Simulation summary

Compound	System	Theory	Remark	C_Q(¹⁷O) [MHz]
amorphous InGaZnO4	O atom (bonded to 1 Ga and 2 Zn; 4.00 Å from the defect) at an O vacancy holding one H (charge -1; as H on metal; the missing O was bonded to 1 Ga and 2 Zn; nearest metals Ga at 1.7 Å, Zn at 1.9 Å, Zn at 2.1 Å, Ga at 3.2 Å and Ga at 3.6 Å)	HSE06 on r2SCAN geometries	such values missed their lab check; a learned potential made the glass; it may ionize in a larger cell; metals trap two of the electrons, and in HSE06 such forms are almost never as stable as charge +1	5.52